SrZnGe2O6 (space group R-3) was studied in DFT (r2SCAN), where its elastic constant C13 equals 35.50 GPa, its elastic constant C33 equals 189.8 GPa, its elastic constant C44 equals 26.69 GPa, its Poisson's ratio (Hill average) equals 0.295, its longitudinal speed of sound in a polycrystal equals 6.221 km/s and its transverse speed of sound in a polycrystal equals 3.357 km/s.